formula; case; method; remark; result
Si2N2O with an amorphous structure; reaction Si-O + HBr → Si-Br + H-O of one molecule with one Si-O bond, attack at the Si of one SiO2N2 unit, 1.62 Å bond picked for low saddle-point energy, leaving O shared by 2 Si with a bridging angle of 120°; transition-state theory on r²SCAN+rVV10; "not checked against measurements; a learned potential made the glass; rough, as the saddle's unstable mode wasn't resolved; the attacked bond doesn't fully break; a higher saddle may lie on the way; no tunnelling or back reaction"; "log10 of the frequency factor in s⁻¹ at 25 °C, zero-point term included 12.2; common logarithm of the rate constant in s⁻¹ at T = 400 °C, given a molecule neighboring the bond 9.2; common logarithm of the rate per bond in s⁻¹ at sorption equilibrium with 1 bar of gas at 400 °C -2.3; log10 of the frequency factor in s⁻¹ at 400 °C, zero-point term included 12.2; common logarithm of the rate constant in s⁻¹ at T = 900 °C, given a molecule neighboring the bond 10.5; common logarithm of the rate per bond in s⁻¹ at sorption equilibrium with 1 bar of gas at 900 °C 0.7"
amorphous In-Ga oxide (In:Ga = 3:1); "O atom (bonded to 2 In and 1 Ga; 3.31 Å from the defect) at an O vacancy (charge +2; the missing O was bonded to 1 In and 2 Ga; nearest metals Ga at 2.1 Å, In at 2.3 Å, Ga at 2.8 Å, In at 3.4 Å and Ga at 3.4 Å)"; HSE06 on r²SCAN geometries; "such values missed their lab check; a learned potential made the glass; includes a lasting rearrangement of the glass"; oxygen-17 quadrupolar coupling C_Q 5.16 MHz